Computed values

We ran LAK ΔSCF on r2SCAN geometries on a Zn atom (with a share of the trapped electrons; neighbours O at 1.99, 1.99 and 2.19 Å; nearest metal In at 2.55 Å; 1.61 Å from the defect) at an O vacancy holding one H (charge -1; as H on metal; the missing O was bonded to 3 In and 1 Zn; nearest metals Zn at 1.6 Å, In at 1.9 Å, In at 2.4 Å, In at 2.4 Å and Ga at 3.5 Å) in amorphous-phase InGaZnO4 (remark: not checked against measurements; a learned potential made the glass; metals trap two of the electrons, and in HSE06 such forms are almost never as stable as charge +1; without the cell's charged background, about 0.2 eV higher per unit of positive charge) and found that its Zn 2p XPS binding energy shift vs. the mean over Zn atoms in the defect-free film is 0.32 eV.